Simulation summary

baddeleyite (ZrO2), vacant O lattice site, threefold O site, neutral charge state, defect density 1e20 cm⁻³, 300 K, SMRTA; HSE06 (partly with r²SCAN force constants) + T-matrix and Boltzmann transport (remark: the same calculation in r2SCAN missed its lab check; the change in the bonds probably reaches beyond the atoms calculated; the host's anharmonic force constants fit less well than usual; a lower structure may have been missed; this charge state may not be the stable one); cut-off frequency below which phonon modes account for 50% of the lattice heat conduction 2.8 THz; MFP below which phonons contribute 50% of the lattice thermal conductivity 24 nm
4H-SiC, Mo substituting for Si (MoSi), 4H stacking, cubic-like k site of Si, charge +1, 1 unpaired electron, free-carrier–phonon scattering omitted, defect density 1×10²⁰ cm⁻³, at 300 K, within the RTA; r²SCAN + T-matrix and Boltzmann transport (remark: this method missed its lab check on dopants that give free carriers; the defect's scattering is probably a little low; leaves out scattering by the defect's spin or reorientation; rough, as its electronic state depends on the k-points); cut-off frequency below which phonon modes account for 50% of the lattice heat conduction 2.4 THz; MFP below which phonons contribute 50% of the lattice thermal conductivity 1500 nm
cubic In2O3, B substituting for In (BIn), C2-symmetric In site, charge +3, 1 unpaired electron, B relaxed off the site, no free-carrier scattering, 1e20 defects/cm³, 300 K, relaxation-time approximation; r²SCAN + T-matrix and Boltzmann transport (remark: this method missed its lab check on dopants that give free carriers; the defect's scattering is probably a little low; leaves out scattering by the defect's spin or reorientation); cut-off frequency below which phonon modes account for 50% of the lattice heat conduction 1.2 THz; MFP below which phonons contribute 50% of the lattice thermal conductivity 180 nm
Ga1 In1 O4 Zn1 (space group R3m, No. 160), Ag substituting for Zn (AgZn), single-mode RTA at T = 300 K, ordered approximant, net defect charge +1 e, 1×10²⁶ defects/m³, e-ph scattering omitted; PBEsol (partly with r²SCAN force constants) + T-matrix and Boltzmann transport (remark: the same calculation in r2SCAN missed its lab check on dopants that give free carriers; the defect's scattering is probably a little low; the real, disordered material conducts heat much less well); cut-off frequency below which phonon modes account for 50% of the lattice heat conduction 1.3 THz; MFP below which phonons contribute 50% of the lattice thermal conductivity 210 nm
zinc-blende BP, As interstitial defect (As(i)), defect charge +1, conc. 1E20 cm-3, temp. 300 K, relaxation-time approx., w/o free-carrier scattering; r²SCAN + T-matrix and Boltzmann transport (remark: this method missed its lab check on dopants that give free carriers); cut-off frequency below which phonon modes account for 50% of the lattice heat conduction 5.3 THz; MFP below which phonons contribute 50% of the lattice thermal conductivity 72 nm
Al1 N1, As substituting for Al (AsAl), 1 × 10²⁰ cm⁻³ defects in the -1 charge state, 1 unpaired electron each, at 300 K in the relaxation time approximation, excluding scattering by free carriers; HSE06 (partly with r²SCAN force constants) + T-matrix and Boltzmann transport (remark: the same calculation in r2SCAN missed its lab check on dopants that give free carriers; the defect's scattering is probably a little low; leaves out scattering by the defect's spin or reorientation; from a small supercell, whose images affect the defect strongly); cut-off frequency below which phonon modes account for 50% of the lattice heat conduction 4.3 THz; MFP below which phonons contribute 50% of the lattice thermal conductivity 64 nm
monoclinic Ga2O3, C substituting for O (CO), threefold (two tetrahedral Ga neighbors) O site, charge -1, 1 unpaired electron, no free-carrier scattering, 1e20 defects/cm³, 300 K, relaxation-time approximation; HSE06 (partly with r²SCAN force constants) + T-matrix and Boltzmann transport (remark: the same calculation in r2SCAN missed its lab check on dopants that give free carriers; the defect's scattering is probably a little low; leaves out scattering by the defect's spin or reorientation); cut-off frequency below which phonon modes account for 50% of the lattice heat conduction 2.2 THz; MFP below which phonons contribute 50% of the lattice thermal conductivity 75 nm